platinum gold cobalt silicide (PtAu2CoSi4) (Pm) was studied in GGA-PBEsol, where its volume equals 14.9 Å³ per atom.

Within GGA-PBE, indium aluminum oxide (InAlO3) (R3c) (+1% biaxial strain in the (10-10) plane, other dimensions held) is found to have an electron effective mass m* of 0.26 mₑ.

hexagonal SeZn was studied in PBE+D3, where its calculated E_g (direct) equals 1.185 eV. In experiments on it, the band gap is 2.8 eV (wurtzite, 300 K, direct).

t-HfO2 was studied in r²SCAN, where its calculated band gap equals 5.29 eV. In the lab, HfO2 (amorphous) shows a band gap of 5.7 eV (electron energy loss spectroscopy).

GePt6Si2 (P-62m) (-2% uniaxial strain along [11-20]) was studied in GGA-PBEsol, where its density of states within about 0.2 eV of the Fermi energy equals 0.213 states/eV per atom, its strain energy E_s equals 1.131 meV per atom and its uniaxial stress σ (positive in tension) equals -1.297 GPa.

Within GGA-PBE, MgAg (Pm-3m) (on the lattice of MgPd) is found to have a density of states within about 0.2 eV of the Fermi energy of 0.264 states/eV per atom, a directionally averaged bare plasma frequency of 8.772 eV and a bulk resistivity × MFP, directional mean of 8.701 10⁻¹⁶ Ω m².

Within SevenNet-l3i5 (machine-learned potential), strontium zirconium titanium oxide (Sr2ZrTiO6) (Pmm2) is found to have a volume of 13.6 Å³ per atom.

Within GGA-PBEsol, GeSi2N4 (P21/m) (+1.6% biaxial strain in the (001) plane) is found to have a calculated E_g (direct) of 3.330 eV.